Compound  Symmetry  Case  Method  Result
HfZrTa2V4Ge4  I4mm  -  PBEsol  DOS within ~0.4 eV of E_F 0.487 states/eV per atom; maximum phonon frequency at Γ (simulation cell) 333.8 1/cm; energy of mixing ΔE_mix (reference states: HfTaV2Ge2 and ZrTaV2Ge2, both in space group P4mm) 0.178 meV atom⁻¹
Na2Hg2TeSe  C2/m  -  optB88-vdW  m_e* 0.31 m₀
ScWN3  Ama2  fixed YWN3 cell  evGW0@PBEsol  computed smallest valence-to-conduction band gap at the same k-point 2.135 eV
YMgB4  P6/mmm  2 + 2 superlattice  HISS  computed band gap 0.0 eV